Calculated properties

Ba2O6ReSc(100) in Fm-3m / RPBE / H adsorption energy (RPBE): -0.32 eV
Hf35TlSn3GeC28Sb10 in P3, (0001) surface / RPBE (remark: relaxed again to a c axis 11% longer than its try's) / H adsorption energy (RPBE): -0.04 eV / OH adsorption energy using the revised PBE functional of Hammer, Hansen and Nørskov: 0.19 eV / E_ads(H) − E_ads(OH) (RPBE): -0.23 eV
ordered Hf0.2Ti0.8N in I4/mmm, slab: large / RPBE / H adsorption energy (RPBE): -0.11 eV
GdCu3Mn4O12 in Im-3, (110) surface, slab: large / RPBE / H adsorption energy (RPBE): -1.30 eV / Cl adsorption energy (RPBE): -0.26 eV / hydrogen adsorption energy minus chlorine adsorption energy calculated with the RPBE functional: -1.04 eV
AsCuGeTe(0001) in R3m / RPBE (remark: relaxed again to a volume 9% larger than its try's) / H adsorption energy (RPBE): 0.18 eV / CO adsorption energy using the revised PBE functional of Hammer, Hansen and Nørskov: -0.67 eV / E_ads(H) − E_ads(CO) (RPBE): 0.85 eV
Be4PPd5(001) in P4/mmm / RPBE / H adsorption energy (RPBE): -0.26 eV / S adsorption energy (RPBE): -0.45 eV / hydrogen adsorption energy minus sulfur adsorption energy calculated with the RPBE functional: 0.19 eV
Ir2ZnTe in P4/nmm, (001) surface, slab: large / RPBE / H adsorption energy (RPBE): 0.08 eV / OOH adsorption energy using the revised PBE functional of Hammer, Hansen and Nørskov: 4.52 eV / E_ads(H) − E_ads(OOH) (RPBE): -4.44 eV
AuBr28C15Hf30SbTe(001) in Cm / RPBE / H adsorption energy (RPBE): -0.49 eV